When La$_{2}$GeBr$_{2}$ [R$\bar{3}$m] is calculated with r2SCAN+rVV10 shifted to the HSE06 gap, the refractive index at long wavelengths is 3.27, the electronic permittivity is 10.7, the refractive index at 589 nm is 2.70, the birefringence at long wavelengths is 0.782, the birefringence at 589 nm is 0.927 and the onset of direct absorption at 1 per μm is 0.86 eV.

We ran r2SCAN+rVV10 shifted to the HSE06 gap on RbPuSiS$_{4}$ [P$\bar{1}$] and found that its refractive index at long wavelengths is 2.08, its electronic permittivity is 4.32, its refractive index at 589 nm is 2.15, its birefringence at long wavelengths is 0.100, its birefringence at 589 nm is 0.128 and its Abbe number is 17.

We ran r2SCAN+U shifted to the HSE06 gap on Fr$_{2}$TiF$_{5}$ [Pmmm] and found that its refractive index at long wavelengths is 1.50, its electronic permittivity is 2.26, its refractive index at 589 nm is 1.51, its birefringence at long wavelengths is 0.012, its birefringence at 589 nm is 0.013 and its Abbe number is 70.

We ran r2SCAN+rVV10 shifted to the HSE06 gap on Nb3SeI4Br3 [P3m1] and found that its refractive index at long wavelengths is 2.81, its electronic permittivity is 7.92, its refractive index at 589 nm is 3.20, its birefringence at long wavelengths is 0.422, its birefringence at 589 nm is 0.337 and its onset of direct absorption at 1 per μm is 1.49 eV.

When Hf$_{2}$ON$_{2}$ [P1] is calculated with r2SCAN shifted to the HSE06 gap, the refractive index at long wavelengths is 2.47, the electronic permittivity is 6.10, the refractive index at 589 nm is 2.56, the birefringence at long wavelengths is 0.022, the birefringence at 589 nm is 0.027 and the Abbe number is 21.

When BaCaHgP₂ [Cmc2₁] is calculated with r2SCAN+rVV10 shifted to the HSE06 gap, the refractive index at long wavelengths is 3.15, the electronic permittivity is 9.92, the refractive index at 589 nm is 3.78, the birefringence at long wavelengths is 0.137, the birefringence at 589 nm is 0.315 and the onset of direct absorption at 1 per μm is 1.42 eV.

We ran r2SCAN+rVV10 shifted to the HSE06 gap on Cs$_{3}$CaHg$_{2}$Cl$_{9}$ [P$\bar{3}$m1] and found that its refractive index at long wavelengths is 1.84, its electronic permittivity is 3.40, its refractive index at 589 nm is 1.91, its birefringence at long wavelengths is 0.017, its birefringence at 589 nm is 0.042 and its onset of direct absorption at 1 per μm is 2.69 eV.

When SnAt$_{2}$ [P6$_{3}$mc] is calculated with r2SCAN shifted to the HSE06 gap with spin–orbit coupling, the refractive index at long wavelengths is 3.21, the electronic permittivity is 10.3, the refractive index at 589 nm is 3.99, the birefringence at long wavelengths is 0.217, the birefringence at 589 nm is 0.491 and the onset of direct absorption at 1 per μm is 1.11 eV.

We ran r2SCAN shifted to the HSE06 gap on CaNb2S4 [Pbcm] and found that its refractive index at long wavelengths is 3.25, its electronic permittivity is 10.5, its refractive index at 589 nm is 4.58, its birefringence at long wavelengths is 0.718, its birefringence at 589 nm is 2.115 and its onset of direct absorption at 1 per μm is 1.78 eV.

We ran r2SCAN+rVV10 shifted to the HSE06 gap on Rb$_{3}$SmY$_{2}$S$_{6}$ [C2/m] and found that its refractive index at long wavelengths is 2.14, its electronic permittivity is 4.59, its refractive index at 589 nm is 2.24, its birefringence at long wavelengths is 0.085, its birefringence at 589 nm is 0.107 and its Abbe number is 15.

We ran r2SCAN+U shifted to the HSE06 gap on Sr$_{2}$FeSbO$_{6}$ [Fm$\bar{3}$m] and found that its refractive index at long wavelengths is 2.01, its electronic permittivity is 4.05, its refractive index at 589 nm is 2.07, its Abbe number is 22, its onset of direct absorption at 1 per μm is 3.90 eV and its calculated onset above band gap is 0.44 eV.

When BaCaGa$_{4}$O$_{8}$ [P$\bar{3}$1m] is calculated with r2SCAN shifted to the HSE06 gap, the refractive index at long wavelengths is 1.79, the electronic permittivity is 3.19, the refractive index at 589 nm is 1.81, the birefringence at long wavelengths is 0.020, the birefringence at 589 nm is 0.022 and the Abbe number is 42.

When Na$_{2}$CeTiCl$_{8}$ [P2/m] is calculated with r2SCAN+U+rVV10 shifted to the HSE06 gap, the refractive index at long wavelengths is 1.70, the electronic permittivity is 2.89, the refractive index at 589 nm is 1.73, the birefringence at long wavelengths is 0.092, the birefringence at 589 nm is 0.101 and the Abbe number is 39.

When RuSeS [P2$_{1}$3] is calculated with r2SCAN shifted to the HSE06 gap, the refractive index at long wavelengths is 3.68, the electronic permittivity is 13.5, the refractive index at 589 nm is 4.22, the onset of direct absorption at 1 per μm is 2.21 eV, the calculated onset above band gap is 0.78 eV and the onset of direct absorption at 10 per μm is 2.71 eV.

When NiMnTi₂O₆ [R3] is calculated with r2SCAN+U shifted to the HSE06 gap, the refractive index at long wavelengths is 2.26, the electronic permittivity is 5.10, the refractive index at 589 nm is 2.36, the birefringence at long wavelengths is 0.121, the birefringence at 589 nm is 0.135 and the Abbe number is 16.

When LaCo$_{3}$Cr$_{4}$O$_{12}$ [Im$\bar{3}$] is calculated with r2SCAN+U shifted to the HSE06 gap, the refractive index at long wavelengths is 2.56, the electronic permittivity is 6.57, the refractive index at 589 nm is 2.96, the onset of direct absorption at 1 per μm is 2.31 eV, the calculated onset above band gap is 0.02 eV and the onset of direct absorption at 10 per μm is 2.44 eV.

When KAgBiCl$_{5}$ [C2/c] is calculated with r2SCAN shifted to the HSE06 gap with spin–orbit coupling, the refractive index at long wavelengths is 1.95, the electronic permittivity is 3.80, the refractive index at 589 nm is 2.05, the birefringence at long wavelengths is 0.056, the birefringence at 589 nm is 0.074 and the Abbe number is 11.

When Ba$_{5}$PtAs$_{2}$O [Cmc2$_{1}$] is calculated with r2SCAN+rVV10 shifted to the HSE06 gap, the refractive index at long wavelengths is 3.03, the electronic permittivity is 9.15, the refractive index at 589 nm is 3.45, the birefringence at long wavelengths is 0.323, the birefringence at 589 nm is 0.250 and the onset of direct absorption at 1 per μm is 1.29 eV.

When VICl [C2/m] is calculated with r2SCAN+U+rVV10 shifted to the HSE06 gap, the refractive index at long wavelengths is 2.00, the electronic permittivity is 3.99, the refractive index at 589 nm is 2.05, the birefringence at long wavelengths is 0.058, the birefringence at 589 nm is 0.066 and the Abbe number is 24.

When CmWN3 [Ama2] is calculated with r2SCAN shifted to the HSE06 gap, the refractive index at long wavelengths is 2.69, the electronic permittivity is 7.23, the refractive index at 589 nm is 2.89, the birefringence at long wavelengths is 0.121, the birefringence at 589 nm is 0.141 and the onset of direct absorption at 1 per μm is 2.73 eV.

We ran r2SCAN shifted to the HSE06 gap on SrZnO$_{2}$ [R$\bar{3}$m] and found that its refractive index at long wavelengths is 1.76, its electronic permittivity is 3.11, its refractive index at 589 nm is 1.80, its birefringence at long wavelengths is 0.163, its birefringence at 589 nm is 0.179 and its Abbe number is 27.

When BaAc2PtO5 [P4/mbm] is calculated with r2SCAN shifted to the HSE06 gap, the refractive index at long wavelengths is 2.18, the electronic permittivity is 4.75, the refractive index at 589 nm is 2.24, the birefringence at long wavelengths is 0.016, the birefringence at 589 nm is 0.015 and the Abbe number is 25.

We ran r2SCAN shifted to the HSE06 gap with spin–orbit coupling on WMo$_{3}$Se$_{8}$ [P$\bar{6}$m2] and found that its refractive index at long wavelengths is 3.57, its electronic permittivity is 12.7, its refractive index at 589 nm is 4.35, its birefringence at long wavelengths is 0.744, its birefringence at 589 nm is 1.389 and its onset of direct absorption at 1 per μm is 1.70 eV.

We ran r2SCAN shifted to the HSE06 gap on AgCu$_{2}$PS$_{4}$ [I$\bar{4}$2m] and found that its refractive index at long wavelengths is 2.70, its electronic permittivity is 7.28, its refractive index at 589 nm is 2.94, its birefringence at long wavelengths is 0.004, its birefringence at 589 nm is 0.024 and its onset of direct absorption at 1 per μm is 2.60 eV.